Simulation summary

Au1 Ta4 [Fmmm, no. 69] / EAM (force field) (remark: doubtful: it relaxed to a cell whose proportions differ from the given one's by over 8%) / B0: 168 GPa